Computed values

| Formula | System | Functional | Remark | Stable charge across the gap of 4H-SiC [e] |
|---|---|---|---|---|
| C dangling bond (backed by three C, a C on a Si site of the top layer) with Sb in place of the C near the interface of SiO2 on the polar faces of 4H-SiC (model 4) | d = 1.1 Å into 4H-SiC, interface 1: SiO2/Si-face 4H-SiC(0001) | DFT (r2SCAN) | one site in one model; shallow levels aren't counted | 0.00 |